First-principles data

Crystal, Symmetry, System, Functional, Remark, Result
monoclinic HfO2, "P21/c, monoclinic", "Ba at the Hf position complexed with W at the Hf position, charge +1, spin 1/2, about C1 symmetry, nucleus: Ba with 8 O at 2.41 to 3.27 Å, part of the defect, 4.43 Å from the atom with the most spin", DFT-HSE06, "a lower, rearranged state exists", ¹³⁷Ba nuclear quadrupole coupling constant -115 MHz; EFG asymmetry parameter η 0.52; Voronoi spin population of the atom 0.021 electrons; atomic s spin population ρs (PAW sphere) 0.002 electrons; PAW-sphere p spin population of the atom 0.014 electrons; d-orbital spin population in the atom's PAW sphere 0.008 electrons
aqueous [Ge(C6H5O7)]⁻, -, "distorted trigonal pyramidal, singlet, ligand bound by 1 alcohol O and 2 carboxyl O, protonated at carboxyl O; ligand, in any protonation state: citrate", ωB97M-V/SMD//B3LYP-D4 with no outer waters, -, E_HOMO -9.597 eV; lowest virtual orbital energy εL (possibly a diffuse state) 1.003 eV; ΔE_solv (continuum model) -228.0 kJ/mol; μ about the COM 7.16 D
MoC, P-6m2, "Ir migration by the vacancy mechanism, on C's site, paired with a vacancy of C", DFT-r2SCAN, this method missed its lab check; may not be converged with the cell's size; an upper bound, activation energy for diffusion with a frozen-in vacancy concentration 2.02 eV
anatase TiO2, "I41/amd, tetragonal", "Al at the Ti position complexed with N at the O position, charge +1, C1 but nearly Cs symmetry, atom: the defect's Al, with 4 O and 1 N as neighbours", DFT-r2SCAN, -, on-site IFC along the stiffest principal axis (rest of the lattice fixed) 32.4 eV/Å²; intermediate principal value of the onsite force-constant tensor Φii (all other atoms clamped) 22.4 eV/Å²; smallest eigenvalue of the on-site force-constant matrix with all other atoms held fixed 15.4 eV/Å²
Ru2Al3, I4/mmm, "C trapped at a vacancy of Ru, C next to 4 Ru and 1 Al, one Al atom moved from its own site to a site of Ru", DFT-r2SCAN, not checked against measurements, ZPE-uncorrected E_bind(C_i–vacancy) with attraction taken as positive 0.60 eV; interstitial C–vacancy binding energy including zero-point energy (positive = attractive) 0.62 eV
reaction AlH(CH3)2* → AlH(CH3)* + CH3* on Al-terminated θ-CuAl2(001) precovered with 1.1 iPr-amd per nm², -, "1.83 nm² cell, iPr-amd: N,N'-diisopropylacetamidinate", RPBE//rev-vdW-DF2, -, "activation energy from the adsorbed reactant 0.21 eV; reverse barrier height, Eb,rev, from products at infinite separation on the surface 0.54 eV; transition-state energy relative to the gas-phase reactant -0.34 eV"
"Ce-substituted Pca2₁ ZrO2, 12.5% of cation sites", -, "ε = -2% (biaxial), (111) film, Zr28Ce4O64 SQS supercell, uniform P reversal along the tetragonal-mediated path", HSE06 on r2SCAN+rVV10 geometries, -, theoretical bandgap energy (at the transition state) 4.08 eV
diamond-cubic Ge, Fd-3m, "Cr on Ge's site, neutral, 2 unpaired electrons, 1e20 defects/cm³", HSE06 (partly with r2SCAN force constants) + T-matrix and Boltzmann transport, "the same calculation in r2SCAN missed its lab check; leaves out scattering by the defect's spin or reorientation; from a small supercell, whose images affect the defect strongly", κ_lat(200 K) 53.0 W m⁻¹ K⁻¹; κ_lat(400 K) 30.4 W m⁻¹ K⁻¹; κ_lat(600 K) 21.6 W m⁻¹ K⁻¹
bare Ni(111) surface, -, "ordered monolayer of the carboxylic acid C12H24O3 (R-COOH → RCOO* + ½ H2, R = 11-hydroxyundecyl), coverage 4.81 molecules nm⁻², 1 per surface cell", rev-vdW-DF2, not checked against measurements; uncertain by about 0.2 μB, change in the ferromagnetic slab's spin magnetic moment on monolayer formation 0.2 μB per molecule
Zr2Si, I4/mcm, "randomly placed Zr vacancies, 6.2 per 100 lattice sites, or 9% of the Zr sites, begun with parallel moments", r2SCAN on PBEsol geometries, from only one cell; not fully relaxed; this functional tends to overestimate metals' moments; relaxed without spin, average local moment magnitude 0.04 μ_B; maximum absolute atomic magnetic moment 0.29 μ_B
amorphous In-Ga-Zn-O (In:Ga:Zn = 2:3:1), -, "O atom (of a hydroxyl; neighbours Ga at 1.90 Å (which has 5 O), In at 2.09 Å (6 O); H at 0.983 Å; 0.98 Å from the defect) at interstitial H (charge +1; as a hydroxyl; nearest metals Ga at 2.5 Å, Ga at 2.6 Å, Ga at 2.6 Å, Zn at 2.7 Å and In at 2.8 Å), smeared by 1 eV, energy axis anchored to the peak position measured for ZnO", LAK with a full core hole on r2SCAN geometries, such values missed their lab check; a learned potential made the glass, X-ray absorption onset E_onset at the O K edge (0.25 Mb criterion) 533.75 eV; absorption-weighted mean photon energy ⟨E⟩ at the O K edge from 528 to 548 eV 539.97 eV; location of the 1st of 2 maxima in the O K-edge absorption cross-section 535.2 eV; O K-edge XAS peak position (peak 2 of 2) 538.4 eV
reaction WBr5(g) + 5/3 NH3(g) → W(s) + 5/6 N2(g) + 5 HBr(g), -, -, CCSD(T) with measured sublimation enthalpies, -, reaction enthalpy ΔH at T = 298 K 1.02 eV
W–N bond breaking by acid (H3O⁺) hydrolysis at an oxidized tungsten nitride surface in water (cluster model: WO2(OH)-NHWO2OH), -, "explicit solvation by 3 extra waters, 1 molar etchant, hydrolytic mechanism", ωB97M-V/SMD//B3LYP-D4, "this method missed its lab check; the metal has fewer neighbors than in many solids, so may react far more easily than its film; the metal may hold too few waters; ωB97M-V's barriers on metals are below measured ones; forms with a further bridge, which can be much lower, were left out", contribution of the gas-phase electronic energy to Δ‡G at T = 25 °C 86.0 kJ/mol; implicit solvation contribution to the free energy barrier at 25 °C -42.2 kJ/mol; vibrational zero-point term in the activation Gibbs energy at T = 25 °C -2.0 kJ/mol; thermal enthalpy component of the free energy barrier at 25 °C -2.2 kJ/mol; −TΔS‡ at 25 °C 3.5 kJ/mol
"fluorine incorporated in place of oxygen in an amorphous oxide of In, Ga and Zn in the atomic ratio 10:1:1", -, "O site with Zn–O = 2.03 Å and In–O = 2.13, 2.16, 2.37 Å before defect formation", HISS, a learned potential made the glass; not checked against measurements; one site in one model; one of its charges may have a lower form; includes a lasting rearrangement of the glass, trap depth Ec − Et (+1/-1) -0.47 eV
tetragonal SrTiO3, I4/mcm, "Co on Ti's site, charge +1, spin 1, about C1 symmetry, nucleus: O with 1 Co at 1.85 Å, 1 Ti at 2.14 Å and 4 Sr at 2.69 to 2.76 Å, 1.85 Å from the atom with the most spin", DFT-HSE06, "a lower, rearranged state exists; some of the distortion may be the host's own", PAW-sphere p spin population of the atom -0.119 electrons
wurtzite GaN, -, "As at the N position complexed with B at the Ga position, q = +1, point group Cs", DFT-r2SCAN, -, "interatomic distance d_B–N from the defect B, averaged over 3 adjacent N atoms 1.577 Å; total magnetic moment (spin contribution) 1 μ_B"